Calculated properties

Within r2SCAN+SOC, WMoC2 (space group P-6) is found to have a volume of 11.1 Å³/atom.